Simulation summary

formula	system	theory	remark	result
amorphous indium gallium zinc oxide with an atomic ratio of In:Ga:Zn = 3:1:2	O atom (neighbours Ga at 1.83 Å (which has 4 O), Zn at 1.98 Å (4 O), In at 2.16 Å (5 O), In at 2.57 Å (5 O); 3.87 Å from the defect) at an O vacancy (charge +2; the missing O was bonded to 3 In and 1 Zn; nearest metals Zn at 1.9 Å, In at 2.3 Å, In at 2.4 Å, In at 2.6 Å and In at 3.4 Å), spectrum broadened by 1 eV, photon energies calibrated using the experimental ZnO peak	LAK with a full core hole on r²SCAN geometries	not checked against measurements; a learned potential made the glass; includes a lasting rearrangement of the glass	σ_peak (O K-edge absorption, 1st of 3 peaks) 0.88 Mb; O K-edge XAS peak cross-section (peak 2 of 3) 0.85 Mb; σ_peak (O K-edge XAS, peak 3 of 3) 0.57 Mb
amorphous In-Ga-Zn oxide (In:Ga:Zn = 4:1:1)	O atom (neighbours Zn at 1.92 Å (which has 4 O), In at 2.16 Å (6 O), In at 2.17 Å (6 O), In at 2.24 Å (5 O)), defect-free, quenched sample 4, 1 eV broadening, energy scale calibrated to ZnO's measured peak	r²SCAN with half a core hole	not checked against measurements; a learned potential made the glass	σ_peak (O K-edge absorption, 1st of 2 peaks) 0.92 Mb; O K-edge XAS peak cross-section (peak 2 of 2) 1.09 Mb
amorphous indium gallium zinc oxide with an atomic ratio of In:Ga:Zn = 2:1:2	O atom (neighbours Zn at 1.91 Å (which has 4 O), In at 2.14 Å (5 O), In at 2.21 Å (6 O), Zn at 2.24 Å (5 O)), sample 2, generated by quenching, no defect introduced, smeared by 1 eV, energy axis anchored to the peak position measured for ZnO	r²SCAN with half a core hole	not checked against measurements; a learned potential made the glass	σ_peak (O K-edge absorption, 1st of 2 peaks) 1.09 Mb; O K-edge XAS peak cross-section (peak 2 of 2) 0.93 Mb
amorphous indium gallium zinc oxide with an atomic ratio of In:Ga:Zn = 2:2:1	O atom (neighbours Ga at 1.84 Å (which has 4 O), In at 2.17 Å (6 O), In at 2.22 Å (6 O)), sample 3, generated by quenching, no defect introduced, smeared by 1 eV, energy axis anchored to the peak position measured for ZnO	r²SCAN with half a core hole	not checked against measurements; a learned potential made the glass	σ_peak (O K-edge absorption, 1st of 3 peaks) 1.11 Mb; O K-edge XAS peak cross-section (peak 2 of 3) 0.97 Mb; σ_peak (O K-edge XAS, peak 3 of 3) 1.06 Mb
a-In-Ga-O (cation ratio In:Ga = 1:1)	O atom (neighbours In at 2.09 Å (which has 5 O), In at 2.09 Å (5 O), In at 2.15 Å (6 O); 2.42 Å from the defect) at an O vacancy (charge +2; the missing O was bonded to 3 In and 1 Ga; nearest metals Ga at 2.0 Å, In at 2.3 Å, In at 2.5 Å, In at 2.7 Å and In at 3.3 Å), spectrum broadened by 1 eV, photon energies calibrated using the experimental ZnO peak	LAK with a full core hole on r²SCAN geometries	not checked against measurements; a learned potential made the glass	σ_peak (O K-edge absorption, 1st of 3 peaks) 0.84 Mb; O K-edge XAS peak cross-section (peak 2 of 3) 0.81 Mb; σ_peak (O K-edge XAS, peak 3 of 3) 0.77 Mb
low-density a-InGaZnO4 (ρ = 5.53 g/cm³)	O atom (neighbours Ga at 1.90 Å (which has 4 O), Ga at 1.94 Å (5 O), Zn at 1.99 Å (4 O), In at 2.24 Å (6 O)), sample 1, generated by quenching, no defect introduced, smeared by 1 eV, energy axis anchored to the peak position measured for ZnO	LAK with a full core hole on r²SCAN geometries	not checked against measurements; a learned potential made the glass	σ_abs at the only O K-edge peak 1.05 Mb
amorphous indium gallium zinc oxide with an atomic ratio of In:Ga:Zn = 4:2:3	O atom (neighbours Ga at 1.96 Å (which has 5 O), Ga at 2.10 Å (5 O), In at 2.22 Å (6 O)), sample 1, generated by quenching, no defect introduced, smeared by 1 eV, energy axis anchored to the peak position measured for ZnO	r²SCAN with a full core hole	not checked against measurements; a learned potential made the glass	σ_peak (O K-edge absorption, 1st of 2 peaks) 1.29 Mb; O K-edge XAS peak cross-section (peak 2 of 2) 0.87 Mb
amorphous indium gallium zinc oxide with an atomic ratio of In:Ga:Zn = 3:1:1	O atom (neighbours Ga at 1.87 Å (which has 4 O), Ga at 1.91 Å (4 O), In at 2.22 Å (6 O), In at 2.46 Å (6 O); 2.22 Å from the defect) at an O vacancy (charge +2; the missing O was bonded to 1 In and 2 Ga; nearest metals Ga at 2.0 Å, In at 2.1 Å, Ga at 2.3 Å, Zn at 2.7 Å and In at 3.4 Å), spectrum broadened by 1 eV, photon energies calibrated using the experimental ZnO peak	LAK with a full core hole on r²SCAN geometries	not checked against measurements; a learned potential made the glass	σ_peak (O K-edge absorption, 1st of 2 peaks) 1.44 Mb; O K-edge XAS peak cross-section (peak 2 of 2) 0.88 Mb
amorphous indium gallium zinc oxide with an atomic ratio of In:Ga:Zn = 10:1:1	mean spectrum of 32 random O atoms, pristine structure, 1 eV smearing, energy scale set by matching the ZnO peak to experiment	r²SCAN with half a core hole	not checked against measurements; a learned potential made the glass	σ_peak (O K-edge absorption, 1st of 3 peaks) 0.95 Mb; O K-edge XAS peak cross-section (peak 2 of 3) 0.79 Mb; σ_peak (O K-edge XAS, peak 3 of 3) 0.85 Mb
amorphous In-Ga-Zn oxide (In:Ga:Zn = 5:1:3)	O atom (neighbours In at 2.04 Å (which has 5 O), In at 2.04 Å (5 O), In at 2.13 Å (6 O); 2.35 Å from the defect) at an O vacancy (charge +2; the missing O was bonded to 3 In and 1 Zn; nearest metals In at 2.3 Å, In at 2.7 Å, Zn at 2.7 Å, In at 2.8 Å and In at 3.4 Å), 1 eV broadening, energy scale calibrated to ZnO's measured peak	r²SCAN with half a core hole	not checked against measurements; a learned potential made the glass; includes a lasting rearrangement of the glass	σ_peak (O K-edge absorption, 1st of 3 peaks) 1.03 Mb; O K-edge XAS peak cross-section (peak 2 of 3) 0.83 Mb; σ_peak (O K-edge XAS, peak 3 of 3) 0.47 Mb
amorphous In2O3	O atom (neighbours In at 2.08 Å (which has 6 O), In at 2.13 Å (6 O), In at 2.27 Å (5 O), In at 2.29 Å (6 O)), defect-free, quenched sample 4, 1 eV broadening, energy scale calibrated to ZnO's measured peak	LAK with a full core hole on r²SCAN geometries	not checked against measurements; a learned potential made the glass	σ_peak (O K-edge absorption, 1st of 3 peaks) 1.23 Mb; O K-edge XAS peak cross-section (peak 2 of 3) 0.54 Mb; σ_peak (O K-edge XAS, peak 3 of 3) 0.87 Mb
a-Ga2O3	O atom (neighbours Ga at 1.83 Å (which has 4 O), Ga at 1.91 Å (5 O), Ga at 1.93 Å (6 O)), sample 2, generated by quenching, no defect introduced, smeared by 1 eV, energy axis anchored to the peak position measured for ZnO	r²SCAN with half a core hole	not checked against measurements; a learned potential made the glass	σ_peak (O K-edge absorption, 1st of 3 peaks) 1.33 Mb; O K-edge XAS peak cross-section (peak 2 of 3) 1.01 Mb; σ_peak (O K-edge XAS, peak 3 of 3) 0.79 Mb
amorphous indium gallium zinc oxide with an atomic ratio of In:Ga:Zn = 1:3:6	O atom (neighbours Zn at 1.93 Å (which has 4 O), Zn at 1.96 Å (4 O), Zn at 2.03 Å (5 O), In at 2.21 Å (5 O)), sample 3, generated by quenching, no defect introduced, smeared by 1 eV, energy axis anchored to the peak position measured for ZnO	r²SCAN with a full core hole	not checked against measurements; a learned potential made the glass	σ_peak (O K-edge absorption, 1st of 3 peaks) 0.96 Mb; O K-edge XAS peak cross-section (peak 2 of 3) 0.74 Mb; σ_peak (O K-edge XAS, peak 3 of 3) 0.60 Mb
amorphous indium gallium zinc oxide with an atomic ratio of In:Ga:Zn = 2:1:1	mean spectrum of 8 random O atoms, sample 2, generated by quenching, no defect introduced, smeared by 1 eV, energy axis anchored to the peak position measured for ZnO	r²SCAN with a full core hole	not checked against measurements; a learned potential made the glass	σ_peak (O K-edge absorption, 1st of 2 peaks) 0.88 Mb; O K-edge XAS peak cross-section (peak 2 of 2) 0.76 Mb
amorphous In-Zn oxide (In:Zn = 1:3)	O atom (neighbours Zn at 1.95 Å (which has 4 O), Zn at 2.13 Å (4 O), In at 2.18 Å (5 O), In at 2.30 Å (6 O); 2.21 Å from the defect) at an O vacancy (charge +2; the missing O was bonded to 1 In and 4 Zn; nearest metals Zn at 2.0 Å, Zn at 2.0 Å, In at 2.3 Å, Zn at 2.8 Å and Zn at 2.9 Å), 1 eV broadening, energy scale calibrated to ZnO's measured peak	r²SCAN with half a core hole	not checked against measurements; a learned potential made the glass	σ_peak (O K-edge absorption, 1st of 4 peaks) 1.32 Mb; O K-edge XAS peak cross-section (peak 2 of 4) 1.05 Mb; σ_peak (O K-edge XAS, peak 3 of 4) 0.63 Mb; absolute height of the 4th of 4 oxygen K-edge XAS peaks 0.45 Mb
amorphous In-Zn oxide (In:Zn = 1:1)	O atom (neighbours Zn at 1.91 Å (which has 5 O), In at 2.16 Å (6 O), In at 2.21 Å (6 O), In at 2.26 Å (6 O)), defect-free, quenched sample 4, 1 eV broadening, energy scale calibrated to ZnO's measured peak	r²SCAN with a full core hole	not checked against measurements; a learned potential made the glass	σ_peak (O K-edge absorption, 1st of 2 peaks) 0.91 Mb; O K-edge XAS peak cross-section (peak 2 of 2) 0.73 Mb
amorphous indium gallium zinc oxide with an atomic ratio of In:Ga:Zn = 5:1:6	O atom (neighbours Zn at 1.96 Å (which has 4 O), Zn at 2.06 Å (5 O), Zn at 2.10 Å (5 O), In at 2.15 Å (6 O)), sample 1, generated by quenching, no defect introduced, smeared by 1 eV, energy axis anchored to the peak position measured for ZnO	LAK with a full core hole on r²SCAN geometries	not checked against measurements; a learned potential made the glass	σ_peak (O K-edge absorption, 1st of 2 peaks) 0.87 Mb; O K-edge XAS peak cross-section (peak 2 of 2) 0.82 Mb
amorphous indium gallium zinc oxide with an atomic ratio of In:Ga:Zn = 1:2:1	O atom (neighbours Ga at 1.85 Å (which has 4 O), Zn at 1.91 Å (4 O), In at 2.15 Å (6 O)), sample 1, generated by quenching, no defect introduced, smeared by 1 eV, energy axis anchored to the peak position measured for ZnO	LAK with a full core hole on r²SCAN geometries	not checked against measurements; a learned potential made the glass	σ_peak (O K-edge absorption, 1st of 3 peaks) 1.38 Mb; O K-edge XAS peak cross-section (peak 2 of 3) 0.93 Mb; σ_peak (O K-edge XAS, peak 3 of 3) 0.37 Mb
amorphous indium gallium zinc oxide with an atomic ratio of In:Ga:Zn = 1:3:2	O atom (neighbours Ga at 1.85 Å (which has 4 O), Ga at 1.89 Å (4 O), Ga at 1.96 Å (5 O)), sample 4, generated by quenching, no defect introduced, smeared by 1 eV, energy axis anchored to the peak position measured for ZnO	r²SCAN with half a core hole	not checked against measurements; a learned potential made the glass	σ_peak (O K-edge absorption, 1st of 2 peaks) 1.45 Mb; O K-edge XAS peak cross-section (peak 2 of 2) 0.99 Mb